r2SCAN run on amorphous In-Ga oxide (In:Ga = 1:1), In atom (with a share of the trapped electrons; neighbours O at 2.11, 2.13 and 2.18 Å; nearest metal Ga at 2.75 Å; 1.49 Å from the defect) at an O vacancy (charge 0; the missing O was bonded to 1 In and 2 Ga; nearest metals In at 1.5 Å, Ga at 1.8 Å, Ga at 2.5 Å, Ga at 3.0 Å and Ga at 3.6 Å) (remark: such values missed their lab check, which had only other elements; a learned potential made the glass) finished: ¹¹⁵In quadrupole coupling C_Q (eQV_zz/h) = 159 MHz, electric field gradient asymmetry parameter = 0.70
HSE06 on r2SCAN geometries run on amorphous multicomponent oxide with In, Ga and Zn cations in a mole ratio of 3:2:1, In atom (bonded to 6 O; 3.61 Å from the defect) at interstitial H (charge -1; as a hydroxyl; nearest metals Ga at 2.4 Å, In at 2.7 Å, Ga at 2.8 Å, Ga at 3.0 Å and Ga at 3.0 Å) (remark: such values missed their lab check, which had only other elements; a learned potential made the glass; metals trap two of the electrons, and in HSE06 such forms are almost never as stable as charge +1) finished: ¹¹⁵In quadrupole coupling C_Q (eQV_zz/h) = -301 MHz
r2SCAN run on amorphous multicomponent oxide with In, Ga and Zn cations in a mole ratio of 10:1:1, In atom (bonded to 5 O; 3.83 Å from the defect) at interstitial H (charge -1; as H on metal; nearest metals Ga at 1.6 Å, In at 2.9 Å, In at 3.1 Å, Zn at 3.2 Å and In at 3.3 Å) (remark: such values missed their lab check, which had only other elements; a learned potential made the glass; the structure isn't a minimum in HSE06; usually not the lowest form at this charge; the sign means little, as η is near 1) finished: ¹¹⁵In quadrupole coupling C_Q (eQV_zz/h) = -91 MHz, electric field gradient asymmetry parameter = 0.92
r2SCAN with semicore states run on amorphous In-Ga-Zn oxide (In:Ga:Zn = 2:1:3), In atom (bonded to 6 O at 2.12 to 2.33 Å), defect-free, quenched sample 7 (remark: such values missed their lab check, which had only other elements; a learned potential made the glass) finished: ¹¹⁵In quadrupole coupling C_Q (eQV_zz/h) = -211 MHz
HSE06 on r2SCAN geometries run on amorphous multicomponent oxide with In, Ga and Zn cations in a mole ratio of 2:1:2, In atom (bonded to 6 O; 3.02 Å from the defect) at interstitial H (charge -1; as H on metal; nearest metals Ga at 1.7 Å, In at 1.8 Å, Zn at 3.0 Å, In at 3.0 Å and Zn at 3.1 Å) (remark: such values missed their lab check, which had only other elements; a learned potential made the glass; usually not the lowest form at this charge; includes a lasting rearrangement of the glass) finished: ¹¹⁵In quadrupole coupling C_Q (eQV_zz/h) = -208 MHz
LAK on r2SCAN geometries run on a-In-Ga-O (cation ratio In:Ga = 3:1), In atom (bonded to 6 O; to 7 O without the defect; 2.67 Å from the defect) at an O vacancy (charge +2; the missing O was bonded to 4 In; nearest metals In at 2.5 Å, In at 2.6 Å, In at 2.7 Å, In at 2.8 Å and Ga at 2.9 Å) (remark: such values missed their lab check, which had only other elements; a learned potential made the glass) finished: ¹¹⁵In quadrupole coupling C_Q (eQV_zz/h) = 183 MHz
r2SCAN run on amorphous multicomponent oxide with In, Ga and Zn cations in a mole ratio of 5:1:6, In atom (bonded to 5 O; 3.48 Å from the defect) at interstitial H (charge -1; as H on metal; nearest metals Zn at 1.7 Å, In at 1.9 Å, Zn at 2.2 Å, Zn at 3.3 Å and In at 3.5 Å) (remark: such values missed their lab check, which had only other elements; a learned potential made the glass; usually not the lowest form at this charge) finished: ¹¹⁵In quadrupole coupling C_Q (eQV_zz/h) = 214 MHz, electric field gradient asymmetry parameter = 0.72
r2SCAN with semicore states run on amorphous multicomponent oxide with In, Ga and Zn cations in a mole ratio of 1:1:2, In atom (bonded to 6 O at 2.10 to 2.32 Å), non-defective cell, melt-quench realization 8 (remark: such values missed their lab check, which had only other elements; a learned potential made the glass) finished: ¹¹⁵In quadrupole coupling C_Q (eQV_zz/h) = -139 MHz
r2SCAN with semicore states run on a-In-Ga-O (cation ratio In:Ga = 2:1), In atom (bonded to 6 O at 2.11 to 2.39 Å), non-defective cell, melt-quench realization 8 (remark: such values missed their lab check, which had only other elements; a learned potential made the glass) finished: ¹¹⁵In quadrupole coupling C_Q (eQV_zz/h) = -221 MHz
LAK on r2SCAN geometries run on amorphous multicomponent oxide with In, Ga and Zn cations in a mole ratio of 4:1:1, In atom (bonded to 6 O; 3.22 Å from the defect) at an O vacancy holding two H (charge +2; as one H on metal and a hydroxyl; the missing O was bonded to 3 In and 1 Zn; nearest metals In at 2.1 Å, In at 2.3 Å, Zn at 2.3 Å, In at 2.6 Å and Ga at 3.3 Å) (remark: such values missed their lab check, which had only other elements; a learned potential made the glass; the sign means little, as η is near 1) finished: ¹¹⁵In quadrupole coupling C_Q (eQV_zz/h) = -239 MHz
LAK on r2SCAN geometries run on amorphous In-Ga-Zn oxide (In:Ga:Zn = 3:1:1), In atom (bonded to 5 O; to 6 O without the defect; 2.04 Å from the defect) at an O vacancy (charge 0; the missing O was bonded to 2 In, 1 Ga and 1 Zn; nearest metals Ga at 1.4 Å, In at 2.0 Å, In at 2.2 Å, Zn at 2.6 Å and Ga at 3.2 Å) (remark: such values missed their lab check, which had only other elements; a learned potential made the glass; it may ionize in a larger cell) finished: ¹¹⁵In quadrupole coupling C_Q (eQV_zz/h) = 245 MHz
r2SCAN run on a-In-Zn-O (cation ratio In:Zn = 5:1), In atom (bonded to 5 O; 3.96 Å from the defect) at an O vacancy (charge +2; the missing O was bonded to 3 In; nearest metals In at 2.3 Å, In at 2.5 Å, In at 3.0 Å, In at 3.6 Å and In at 3.7 Å) (remark: such values missed their lab check, which had only other elements; a learned potential made the glass; includes a lasting rearrangement of the glass) finished: ¹¹⁵In quadrupole coupling C_Q (eQV_zz/h) = 168 MHz, electric field gradient asymmetry parameter = 0.25
HSE06 on r2SCAN geometries run on amorphous In2O3, In atom (bonded to 5 O; 2.48 Å from the defect) at an O vacancy holding one H (charge +1; as H on metal; the missing O was bonded to 4 In; nearest metals In at 2.1 Å, In at 2.1 Å, In at 2.4 Å, In at 2.5 Å and In at 3.5 Å) (remark: such values missed their lab check, which had only other elements; a learned potential made the glass; the sign means little, as η is near 1) finished: ¹¹⁵In quadrupole coupling C_Q (eQV_zz/h) = -175 MHz
LAK on r2SCAN geometries run on a-In-Zn-O (cation ratio In:Zn = 1:1), In atom (bonded to 5 O at 2.05 to 2.58 Å), non-defective cell, melt-quench realization 7 (remark: such values missed their lab check, which had only other elements; a learned potential made the glass) finished: ¹¹⁵In quadrupole coupling C_Q (eQV_zz/h) = -156 MHz
LAK on r2SCAN geometries run on amorphous In-Zn oxide (In:Zn = 1:5), In atom (bonded to 4 O; to 5 O without the defect; 2.42 Å from the defect) at an O vacancy (charge +2; the missing O was bonded to 2 In and 2 Zn; nearest metals In at 2.4 Å, In at 2.5 Å, Zn at 2.6 Å, Zn at 2.6 Å and Zn at 3.4 Å) (remark: such values missed their lab check, which had only other elements; a learned potential made the glass) finished: ¹¹⁵In quadrupole coupling C_Q (eQV_zz/h) = -286 MHz
LAK on r2SCAN geometries run on amorphous In-Ga oxide (In:Ga = 1:5), In atom (bonded to 6 O; 3.65 Å from the defect) at an O vacancy (charge 0; the missing O was bonded to 3 Ga; nearest metals Ga at 1.5 Å, Ga at 1.8 Å, Ga at 2.4 Å, Ga at 2.9 Å and In at 3.6 Å) (remark: such values missed their lab check, which had only other elements; a learned potential made the glass) finished: ¹¹⁵In quadrupole coupling C_Q (eQV_zz/h) = -123 MHz
LAK on r2SCAN geometries run on amorphous InGaZnO4 of low density (5.53 g/cm³), In atom (bonded to 5 O; to 4 O without the defect; 3.46 Å from the defect) at an O vacancy holding one H (charge -1; as H on metal; the missing O was bonded to 3 In and 1 Zn; nearest metals Zn at 2.1 Å, In at 2.3 Å, In at 2.5 Å, In at 2.5 Å and In at 2.8 Å) (remark: such values missed their lab check, which had only other elements; a learned potential made the glass; it may ionize in a larger cell; metals trap two of the electrons, and in HSE06 such forms are almost never as stable as charge +1) finished: ¹¹⁵In quadrupole coupling C_Q (eQV_zz/h) = -177 MHz
LAK on r2SCAN geometries run on a-In-Zn-O (cation ratio In:Zn = 1:3), In atom (bonded to 5 O at 2.10 to 2.19 Å), non-defective cell, melt-quench realization 6 (remark: such values missed their lab check, which had only other elements; a learned potential made the glass) finished: ¹¹⁵In quadrupole coupling C_Q (eQV_zz/h) = 145 MHz
HSE06 on r2SCAN geometries run on a-In-Zn-O (cation ratio In:Zn = 1:2), In atom (bonded to 6 O; 2.66 Å from the defect) at interstitial H (charge +1; as a hydroxyl; nearest metals Zn at 2.4 Å, Zn at 2.5 Å, In at 2.7 Å, In at 2.7 Å and Zn at 3.0 Å) (remark: such values missed their lab check, which had only other elements; a learned potential made the glass) finished: ¹¹⁵In quadrupole coupling C_Q (eQV_zz/h) = 242 MHz
LAK on r2SCAN geometries run on a-In-Ga-O (cation ratio In:Ga = 1:2), In atom (bonded to 6 O at 2.05 to 2.26 Å), non-defective cell, melt-quench realization 3 (remark: such values missed their lab check, which had only other elements; a learned potential made the glass) finished: ¹¹⁵In quadrupole coupling C_Q (eQV_zz/h) = -191 MHz
r2SCAN run on a-In-Zn-O (cation ratio In:Zn = 2:1), In atom (bonded to 6 O; 3.90 Å from the defect) at interstitial H (charge -1; as H on metal; nearest metals In at 1.8 Å, In at 2.1 Å, In at 2.4 Å, Zn at 3.0 Å and Zn at 3.1 Å) (remark: such values missed their lab check, which had only other elements; a learned potential made the glass; usually not the lowest form at this charge; the sign means little, as η is near 1) finished: ¹¹⁵In quadrupole coupling C_Q (eQV_zz/h) = -188 MHz, electric field gradient asymmetry parameter = 0.99